1. gaseous CoOI2, name: diiodooxocobalt: G0W0@ωB97X-D3(BJ)//ωB97X-D3(BJ) (remark: not checked against measurements; a ground state's spin is unsure) BE of occupied level 7 (levels counted from the highest, degeneracies grouped) 10.7 eV, BE of occupied level 8 (levels counted from the highest, degeneracies grouped) 10.8 eV, BE of occupied level 9 (levels counted from the highest, degeneracies grouped) 10.9 eV, BE of occupied level 10 (levels counted from the highest, degeneracies grouped) 11.4 eV, BE of occupied level 11 (levels counted from the highest, degeneracies grouped) 11.6 eV, BE of occupied level 12 (levels counted from the highest, degeneracies grouped) 11.7 eV